Calculated properties

Q: What does PBE+D3(BJ) give for a sheet of HfTaSe4 (space group P2/m) (2 layers)?
A: The work function φ is 4.83 eV.

Q: What does DFT-PBE give for the SiC(11-20) surface (space group P-6m2) (d_slab = 10.8 Å)?
A: The calculated VBM–CBM gap is 0.68 eV.
When bulk SiC (α (hexagonal), P63mc) is measured, the band gap is 2.9 eV.